Calculated properties

Q: What does vdW-DF-C09 give for Mg2ZnN2 (space group I4/mmm) (-2% uniaxial strain along [100])?
A: The calculated minimum direct band gap is 0.244 eV.

Q: What does GW (G₀W₀@r2SCAN) give for Ba5SSe4 (space group Immm) (remark: doubtful: differences from other cells or methods may come from unequal k-meshes, smearings or other settings)?
A: The calculated minimum direct band gap is 3.247 eV.

Q: What does DD-RSH-CAM give for Al2 Ga1 P2 Sb1 (space group I-4m2) (-3.6% [001] uniaxial strain)?
A: The calculated minimum direct band gap is 1.609 eV.

Q: What does r2SCAN meta-GGA give for Ba2 Br1 Cl1 H2 O2 (space group P3m1) (lattice parameters set to Sr2H2O2ClBr values)?
A: The calculated minimum direct band gap is 5.391 eV.

Task: estimate the HSE06+D3 result for Br1 H1 I1 Y1 (space group P63mc) (pressurized to 2 GPa).
Answer: calculated minimum direct band gap 4.233 eV

Task: estimate the HSE06 hybrid DFT result for Al6 B1 Ga1 N8 (space group P-4m2) (biaxial ε_∥ = -1%, (001) plane).
Answer: calculated minimum direct band gap 4.492 eV

Q: What does DFT (PBEsol) give for As2 Ga3 In2 P3 (space group R3m) (biaxial ε_∥ = +0.5%, (11-20) plane) (remark: doubtful: the gap is so narrow that the bands may be crossed or inverted)?
A: The calculated minimum direct band gap is 0.052 eV.

Q: What does DD-r2SCANH+SOC give for S2 Se1 Te2 Zn5 (space group Cm)?
A: The calculated minimum direct band gap is 2.243 eV.

Q: What does WC give for Al1 B1 Cu2 Se4 (space group I-4)?
A: The calculated minimum direct band gap is 1.345 eV.

Q: What does HSE06 hybrid DFT give for Al1 As1 Ga3 P3 (space group Pm)?
A: The calculated minimum direct band gap is 2.123 eV.

Task: estimate the DD-RSH-CAM result for Cu1 In1 Se4 Sn1 (space group I-4).
Answer: calculated minimum direct band gap 1.568 eV

Task: estimate the PBEsol0 result for Ga1 In2 P3 (space group I-4m2).
Answer: calculated minimum direct band gap 2.150 eV

Task: estimate the WC result for ScGaAl2N4 (space group P3m1) (+1% uniaxial strain along [0001]).
Answer: calculated minimum direct band gap 3.039 eV

Q: What does M05-2X give for Ag2 Na1 Rb1 Se2 (space group P-3m1)?
A: The calculated minimum direct band gap is 3.500 eV.

Task: estimate the HSE12s result for NaBiF4 (sodium bismuth fluoride) (space group I41/amd).
Answer: calculated minimum direct band gap 6.443 eV, VRH shear modulus G 25.34 GPa, modulus of elasticity (Hill average) 67.32 GPa, elastic modulus C11 112.4 GPa, elastic modulus C12 31.59 GPa and elastic modulus C13 40.34 GPa

Task: estimate the HSE06 hybrid DFT result for Cs3KSe2 (space group P-4m2) (on the lattice of Cs3KS2).
Answer: calculated minimum direct band gap 2.863 eV

Task: estimate the HSE06 hybrid DFT result for B5N2P2As (space group Imm2).
Answer: calculated minimum direct band gap 1.653 eV

Task: estimate the evGW@r2SCAN result for Hf1 O8 Ti1 Zr2 (space group P-42m) (biaxial ε_∥ = -0.5%, (100) plane).
Answer: calculated minimum direct band gap 6.197 eV

Q: What does DFT (PBEsol) give for matlockite-type SrFI (lattice parameters set to BaFI values)?
A: The calculated minimum direct band gap is 3.940 eV.

Task: estimate the MS0 result for Ag3 F7 Ti1 (space group Cm) (lattice parameters set to Ag3HfF7 values).
Answer: calculated minimum direct band gap 2.134 eV

Task: estimate the DD-r2SCANH result for Ag1 In1 S4 Si1 (space group I-4).
Answer: calculated minimum direct band gap 3.603 eV

Task: estimate the r2SCAN meta-GGA result for Al1 Ga2 O6 Sc1 (space group R-3).
Answer: calculated minimum direct band gap 4.581 eV

Task: estimate the evGW0@r2SCAN result for Cl6 Cs2 Ir1 Li1 (space group P-3m1).
Answer: calculated minimum direct band gap 5.147 eV

Task: estimate the DFT (PBEsol) result for MgZn2SeTe2 (space group P3m1) (on the lattice of CdZn2SeTe2).
Answer: calculated minimum direct band gap 0.699 eV

Task: estimate the HSE06 hybrid DFT result for Cl6 Rb2 Se1 (space group Fm-3m).
Answer: calculated minimum direct band gap 3.483 eV

Task: estimate the HSE06 hybrid DFT result for Au1 Cs1 S2 (space group P4/mbm) (lattice parameters set to RbAuS2 values).
Answer: calculated minimum direct band gap 2.444 eV

Task: estimate the LC-ωPBE result for Ca1 Hf2 N4 Sr1 (space group P4mm) (biaxial ε_∥ = +1.6%, (001) plane).
Answer: calculated minimum direct band gap 7.598 eV

Task: estimate the HSE06 hybrid DFT result for Al4 N3 Sb1 (space group P21).
Answer: calculated minimum direct band gap 2.503 eV

Q: What does r2SCAN+D4 give for GaBP2 (space group R3m) (+3% uniaxial strain along [1-100])?
A: The calculated minimum direct band gap is 1.212 eV.

Task: estimate the HSE06 hybrid DFT result for ScSF (space group P4/nmm).
Answer: calculated minimum direct band gap 1.643 eV

Task: estimate the B3PW91 result for B2 N1 P1 (space group I-42d).
Answer: calculated minimum direct band gap 3.804 eV

Task: estimate the HSE06 hybrid DFT result for B3 N2 P1 (space group Imm2).
Answer: calculated minimum direct band gap 1.677 eV